First-principles data

With ωB97M-V//ωB97X-D3(BJ), we obtain for the gas-phase dissociative ionization e⁻ + MgCp(NEt2) → MgCp⁺ + NEt2 + 2 e⁻ (remark: not checked against measurements) a 0 K thermochemical limit for the reaction of 9.54 eV.